Calculated properties

perovskite SrTiO3 with 1 Zr for Ti in 4 formula units, (001) film at -1% biaxial strain, space group P1, pseudocubic axes a ≤ b by PBEsol on r2SCAN+rVV10 geometries (remark: not checked against measurements; for one orientation of the dopants) => average Born effective charge of Sr along the a axis 2.49 e, mean Born charge of strontium in the b direction 2.49 e, mean strontium Born dynamical charge along c 2.64 e, average Born effective charge of Zr along the a axis 6.49 e, mean Born charge of zirconium in the b direction 6.50 e, mean zirconium Born dynamical charge along c 6.51 e
perovskite SrHfO3 with 1 Mg for Hf and 1 O vacancy in 8 formula units, lowest arrangement found, stress-free, space group P1, pseudocubic axes a ≤ b ≤ c by PBEsol on r2SCAN+rVV10 geometries (remark: not checked against measurements) => average Born effective charge of Sr along the a axis 2.53 e, mean Born charge of strontium in the b direction 2.46 e, mean strontium Born dynamical charge along c 2.51 e, average Born effective charge of Hf along the a axis 5.30 e, mean Born charge of hafnium in the b direction 5.48 e, mean hafnium Born dynamical charge along c 5.46 e
Ruddlesden-Popper Sr5Ti4O13, (001) film at -3% biaxial strain, space group Ccce, the ideal Ruddlesden-Popper cell's axes a ≤ b by PBEsol on r2SCAN+rVV10 geometries (remark: not checked against measurements) => average Born effective charge of Sr along the a axis 2.46 e, mean Born charge of strontium in the b direction 2.46 e, mean strontium Born dynamical charge along c 2.67 e, average Born effective charge of Ti along the a axis 7.39 e, mean Born charge of titanium in the b direction 7.39 e, mean titanium Born dynamical charge along c 5.95 e
Hf-substituted perovskite SrTiO3 (1 Hf on Ti sites per 4 formula units), (001) film coherently strained to SrMoO3, space group P1, pseudocubic axes with a ≤ b by PBEsol on r2SCAN+rVV10 geometries (remark: not checked against measurements; for one orientation of the dopants) => average Born effective charge of Sr along the a axis 2.53 e, mean Born charge of strontium in the b direction 2.53 e, mean strontium Born dynamical charge along c 2.57 e, average Born effective charge of Hf along the a axis 6.37 e, mean Born charge of hafnium in the b direction 6.39 e, mean hafnium Born dynamical charge along c 6.47 e
Ba-substituted perovskite SrTiO3 (4 Ba on Sr sites per 8 formula units), one quasi-random cell, (001) film at +1% biaxial strain, space group Ama2, pseudocubic axes a ≤ b by PBEsol on r2SCAN+rVV10 geometries (remark: not checked against measurements; for one orientation of the dopants) => average Born effective charge of Sr along the a axis 2.60 e, mean Born charge of strontium in the b direction 2.60 e, mean strontium Born dynamical charge along c 2.56 e, average Born effective charge of Ba along the a axis 2.79 e, mean Born charge of barium in the b direction 2.79 e, mean barium Born dynamical charge along c 2.73 e
SrZrO3 (perovskite), (001)-oriented film under -3% biaxial strain, space group P21/m, pseudocubic setting with a ≤ b by PBEsol on r2SCAN+rVV10 geometries (remark: not checked against measurements) => average Born effective charge of Sr along the a axis 2.41 e, mean Born charge of strontium in the b direction 2.45 e, mean strontium Born dynamical charge along c 2.63 e, average Born effective charge of Zr along the a axis 6.04 e, mean Born charge of zirconium in the b direction 6.01 e, mean zirconium Born dynamical charge along c 5.70 e
anatase TiO2 supercell of 8 formula units with 1 Sr and 2 Ta substituting for Ti, lowest-energy configuration found, zero stress, space group P1, axes of the ideal anatase cell with a ≤ b by PBEsol on r2SCAN+rVV10 geometries (remark: not checked against measurements) => average Born effective charge of Sr along the a axis 2.43 e, mean Born charge of strontium in the b direction 2.56 e, mean strontium Born dynamical charge along c 2.82 e, average Born effective charge of O along the a axis -2.94 e, mean Born charge of oxygen in the b direction -2.95 e, mean oxygen Born dynamical charge along c -2.64 e
8-formula-unit perovskite SrTiO3 cell containing 1 Al and 1 Nb in place of Ti atoms, most stable configuration found, stress-free, Pm symmetry, pseudocubic setting (a ≤ b ≤ c) by PBEsol on r2SCAN+rVV10 geometries (remark: not checked against measurements) => average Born effective charge of Sr along the a axis 2.54 e, mean Born charge of strontium in the b direction 2.53 e, mean strontium Born dynamical charge along c 2.59 e, average Born effective charge of Ti along the a axis 6.76 e, mean Born charge of titanium in the b direction 6.75 e, mean titanium Born dynamical charge along c 7.23 e
SrTiO3 (perovskite), (110) film clamped to the lattice of SrRuO3, space group Cc, pseudocubic axes a ≤ b by PBEsol on r2SCAN+rVV10 geometries (remark: not checked against measurements; its symmetry isn't settled) => average Born effective charge of Sr along the a axis 2.54 e, mean Born charge of strontium in the b direction 2.54 e, mean strontium Born dynamical charge along c 2.55 e, average Born effective charge of Ti along the a axis 7.12 e, mean Born charge of titanium in the b direction 7.12 e, mean titanium Born dynamical charge along c 6.95 e
perovskite SrTiO3 with 2 Al for Ti and 1 O vacancy in 4 formula units, lowest arrangement found, stress-free, space group P4/mmm, pseudocubic axes a ≤ b ≤ c by PBEsol on r2SCAN+rVV10 geometries (remark: not checked against measurements) => average Born effective charge of Sr along the a axis 2.43 e, mean Born charge of strontium in the b direction 2.43 e, mean strontium Born dynamical charge along c 2.71 e, average Born effective charge of Al along the a axis 4.02 e, mean Born charge of aluminum in the b direction 4.02 e, mean aluminum Born dynamical charge along c 2.15 e
Ca-substituted perovskite SrTiO3 (4 Ca on Sr sites per 8 formula units), one quasi-random cell, (001) film at -3% biaxial strain, space group P42mc, pseudocubic axes a ≤ b by PBEsol on r2SCAN+rVV10 geometries (remark: not checked against measurements; for one orientation of the dopants) => average Born effective charge of Sr along the a axis 2.42 e, mean Born charge of strontium in the b direction 2.42 e, mean strontium Born dynamical charge along c 2.82 e, average Born effective charge of Ca along the a axis 2.57 e, mean Born charge of calcium in the b direction 2.57 e, mean calcium Born dynamical charge along c 2.56 e
RP-phase Sr3Ti2O7, I4/mmm film, (001) orientation, biaxial strain of 0%, a ≤ b along the ideal Ruddlesden-Popper axes by PBEsol on r2SCAN+rVV10 geometries (remark: not checked against measurements) => average Born effective charge of Sr along the a axis 2.44 e, mean Born charge of strontium in the b direction 2.44 e, mean strontium Born dynamical charge along c 2.68 e, average Born effective charge of Ti along the a axis 7.08 e, mean Born charge of titanium in the b direction 7.08 e, mean titanium Born dynamical charge along c 5.84 e